Simulation summary

crystal & case & theory & remark & quadrupole coupling C_Q of ¹⁷O [MHz] \\
\hline
amorphous Ga-Zn oxide (Ga:Zn = 2:1) & O atom (bonded to 2 Ga and 1 Zn; 3.60 Å from the defect) at interstitial H (charge -1; as a hydroxyl; nearest metals Ga at 2.4 Å, Zn at 2.4 Å, Zn at 2.5 Å, Ga at 3.0 Å and Ga at 3.4 Å) & HSE06 on r²SCAN geometries & such values missed their lab check; a learned potential made the glass; metals trap two of the electrons; includes a lasting rearrangement of the glass; the sign means little, as η is near 1 & -4.67 \\